First-principles data

YNbO2(SeO3)2 (P2_1/c) by strained cells' stresses (r²SCAN) → longitudinal modulus, as AMSET was given it 57 GPa
chalcopyrite MgSnAs2 by strained cells' stresses (r²SCAN+rVV10) → longitudinal modulus, as AMSET was given it 88 GPa
Bi2SnTe4 (R-3m) by strained cells' stresses (r²SCAN+rVV10) → longitudinal modulus, as AMSET was given it 60 GPa
CuBS2 (I-42d), temperature: 600, carriers: electrons, doping: 19 by r²SCAN → longitudinal modulus, as AMSET was given it 216 GPa